DFT results

We ran DFT-PBEsol on cubic ZnCuSi [F-43m] and found that its electronic density of states near the Fermi level (within about 0.2 eV) is 0.297 states/eV per atom, its Fermi velocity averaged over the Fermi surface is 10.66 10⁵ m/s, its G_Hill is 33.80 GPa, its E_Hill is 91.72 GPa, its single-crystal elastic constant C11 is 137.7 GPa and its single-crystal elastic constant C12 is 91.41 GPa.